Simulation summary

[PBEsol + Boltzmann transport with a constant relaxation time] LiIrIn2 (space group Fm-3m), after r2SCAN structural relaxation (remark: the same calculation in r2SCAN missed its lab check on Hall coefficients for a constant mean free path): normal Hall coefficient at 295 K (low field, negative for n-type conduction) = 1.36 ×10⁻¹⁰ m³/C
[r2SCAN with spin–orbit coupling + Boltzmann transport with a constant relaxation time] LaNiAsO (space group P4/nmm), r2SCAN structure (remark: the same calculation in r2SCAN missed its lab check on Hall coefficients for a constant mean free path; the mean Hall coefficient's sign depends on the scattering that is assumed; so anisotropic that a polycrystal's value can lie far from the mean; numerically unsure, as it hardly conducts in one direction): initial slope dρ_H/dB of the ordinary Hall resistivity for B ∥ a at 295 K (negative if electron-like) = -3.48 ×10⁻¹⁰ m³/C, R_H (ordinary, B → 0, B ∥ c, T = 295 K, negative if electron-like) = -1.19 ×10⁻¹⁰ m³/C, low-field ordinary Hall constant at 295 K, averaged over field directions (positive if hole-like) = -2.71 ×10⁻¹⁰ m³/C
[PBEsol + Boltzmann transport with a constant relaxation time] EuGe2-type calcium disilicide, after r2SCAN structural relaxation (remark: the same calculation in r2SCAN missed its lab check on Hall coefficients for a constant mean free path; the mean Hall coefficient's sign depends on the scattering that is assumed): initial slope dρ_H/dB of the ordinary Hall resistivity for B ∥ a at 295 K (negative if electron-like) = -0.884 ×10⁻¹⁰ m³/C, R_H (ordinary, B → 0, B ∥ c, T = 295 K, negative if electron-like) = -7.59 ×10⁻¹⁰ m³/C, low-field ordinary Hall constant at 295 K, averaged over field directions (positive if hole-like) = -3.12 ×10⁻¹⁰ m³/C
[PBEsol + Boltzmann transport with a constant relaxation time] Cu2SnTe3 (space group Imm2), structure optimized with r2SCAN, axes chosen so that b > c > a (remark: the same calculation in r2SCAN missed its lab check on Hall coefficients for a constant mean free path; without dispersion, so weakly bound layers or chains may lie too far apart; it has a gap, or nearly one, in some functional, so may be no metal; a component's sign depends on the scattering that is assumed; so anisotropic that a polycrystal's value can lie far from the mean): initial slope dρ_H/dB of the ordinary Hall resistivity for B ∥ a at 295 K (negative if electron-like) = -94.1 ×10⁻¹⁰ m³/C, initial slope dρ_H/dB of the ordinary Hall resistivity for B ∥ b at 295 K (negative if electron-like) = -59.1 ×10⁻¹⁰ m³/C, R_H (ordinary, B → 0, B ∥ c, T = 295 K, negative if electron-like) = -130 ×10⁻¹⁰ m³/C, low-field ordinary Hall constant at 295 K, averaged over field directions (positive if hole-like) = -94.5 ×10⁻¹⁰ m³/C
[LAK + Boltzmann transport with a constant mean free path] YRh2Si (space group P63/mmc), after r2SCAN structural relaxation (remark: the same calculation in r2SCAN missed its lab check; a component's sign depends on the scattering that is assumed; so anisotropic that a polycrystal's value can lie far from the mean): initial slope dρ_H/dB of the ordinary Hall resistivity for B ∥ a at 295 K (negative if electron-like) = 4.51 ×10⁻¹⁰ m³/C, R_H (ordinary, B → 0, B ∥ c, T = 295 K, negative if electron-like) = 0.203 ×10⁻¹⁰ m³/C, low-field ordinary Hall constant at 295 K, averaged over field directions (positive if hole-like) = 3.08 ×10⁻¹⁰ m³/C
[r2SCAN + Boltzmann transport with a constant relaxation time] Cu3Ti-type Cu3Sn, structure optimized with r2SCAN, axes chosen so that b > c > a (remark: this method missed its lab check on Hall coefficients for a constant mean free path): initial slope dρ_H/dB of the ordinary Hall resistivity for B ∥ a at 295 K (negative if electron-like) = 0.170 ×10⁻¹⁰ m³/C, initial slope dρ_H/dB of the ordinary Hall resistivity for B ∥ b at 295 K (negative if electron-like) = 0.505 ×10⁻¹⁰ m³/C, R_H (ordinary, B → 0, B ∥ c, T = 295 K, negative if electron-like) = 1.16 ×10⁻¹⁰ m³/C, low-field ordinary Hall constant at 295 K, averaged over field directions (positive if hole-like) = 0.613 ×10⁻¹⁰ m³/C
[LAK + Boltzmann transport with a constant relaxation time] MoP (space group P-6m2), r2SCAN structure (remark: the same calculation in r2SCAN missed its lab check on Hall coefficients for a constant mean free path; the mean Hall coefficient's sign depends on the scattering that is assumed): initial slope dρ_H/dB of the ordinary Hall resistivity for B ∥ a at 295 K (negative if electron-like) = 1.04 ×10⁻¹⁰ m³/C, R_H (ordinary, B → 0, B ∥ c, T = 295 K, negative if electron-like) = -3.41 ×10⁻¹⁰ m³/C, low-field ordinary Hall constant at 295 K, averaged over field directions (positive if hole-like) = -0.445 ×10⁻¹⁰ m³/C
[r2SCAN + Boltzmann transport with a constant relaxation time] SrNi2P2 (space group I4/mmm), after r2SCAN structural relaxation (remark: this method missed its lab check on Hall coefficients for a constant mean free path; a component's sign depends on the scattering that is assumed; so anisotropic that a polycrystal's value can lie far from the mean): initial slope dρ_H/dB of the ordinary Hall resistivity for B ∥ a at 295 K (negative if electron-like) = 0.593 ×10⁻¹⁰ m³/C, R_H (ordinary, B → 0, B ∥ c, T = 295 K, negative if electron-like) = -0.403 ×10⁻¹⁰ m³/C, low-field ordinary Hall constant at 295 K, averaged over field directions (positive if hole-like) = 0.261 ×10⁻¹⁰ m³/C
[r2SCAN + Boltzmann transport with a constant relaxation time] BaRh2Si2 (space group P21/c), r2SCAN structure, axes b < c < a (remark: this method missed its lab check on Hall coefficients for a constant mean free path; the mean Hall coefficient's sign depends on the scattering that is assumed; so anisotropic that a polycrystal's value can lie far from the mean): low-field ordinary Hall constant at 295 K, averaged over field directions (positive if hole-like) = -1.63 ×10⁻¹⁰ m³/C
[r2SCAN + Boltzmann transport with electron-phonon scattering] Ru2Al3 (space group I4/mmm) (remark: this method missed its lab check on Hall coefficients for a constant mean free path; so anisotropic that a polycrystal's value can lie far from the mean): initial slope dρ_H/dB of the ordinary Hall resistivity for B ∥ a at 295 K (negative if electron-like) = 4.34 ×10⁻¹⁰ m³/C, R_H (ordinary, B → 0, B ∥ c, T = 295 K, negative if electron-like) = 2.68 ×10⁻¹⁰ m³/C, low-field ordinary Hall constant at 295 K, averaged over field directions (positive if hole-like) = 3.79 ×10⁻¹⁰ m³/C, phonon-limited Hall mobility at 295 K from direction-averaged transport coefficients = 46 cm²/Vs
[HSE06 + Boltzmann transport with a constant relaxation time] CaPtSb (space group Pnma), r2SCAN structure, axes b < a < c (remark: the same calculation in r2SCAN missed its lab check on Hall coefficients for a constant mean free path; a component's sign depends on the scattering that is assumed; so anisotropic that a polycrystal's value can lie far from the mean): initial slope dρ_H/dB of the ordinary Hall resistivity for B ∥ a at 295 K (negative if electron-like) = 8.05 ×10⁻¹⁰ m³/C, initial slope dρ_H/dB of the ordinary Hall resistivity for B ∥ b at 295 K (negative if electron-like) = 0.816 ×10⁻¹⁰ m³/C, R_H (ordinary, B → 0, B ∥ c, T = 295 K, negative if electron-like) = 3.87 ×10⁻¹⁰ m³/C, low-field ordinary Hall constant at 295 K, averaged over field directions (positive if hole-like) = 4.25 ×10⁻¹⁰ m³/C
[r2SCAN + Boltzmann transport with a constant relaxation time] HfCoP (space group Pnma), structure optimized with r2SCAN, axes chosen so that c > a > b (remark: this method missed its lab check on Hall coefficients for a constant mean free path; its Fermi surface is small, so slight doping could change this greatly): initial slope dρ_H/dB of the ordinary Hall resistivity for B ∥ a at 295 K (negative if electron-like) = -235 ×10⁻¹⁰ m³/C, initial slope dρ_H/dB of the ordinary Hall resistivity for B ∥ b at 295 K (negative if electron-like) = 10.4 ×10⁻¹⁰ m³/C, R_H (ordinary, B → 0, B ∥ c, T = 295 K, negative if electron-like) = 123 ×10⁻¹⁰ m³/C, low-field ordinary Hall constant at 295 K, averaged over field directions (positive if hole-like) = -33.7 ×10⁻¹⁰ m³/C